First-principles data

We ran PBEsol on P on Si's site in beta-Si3N4 (P63/m) (charge -3, P relaxed off the site, like an interstitial beside a vacancy) and found that its distance from P to N (the 3rd nearest N among the neighbors of P and of its starting site) is 2.78 Å, its stretching force constant between P and N (the 3rd nearest N among the neighbors of P and of its starting site) is 0.9 eV/Å², its distance from P to N (the 4th nearest N among the neighbors of P and of its starting site) is 3.55 Å and its stretching force constant between P and N (the 4th nearest N among the neighbors of P and of its starting site) is -0.3 eV/Å².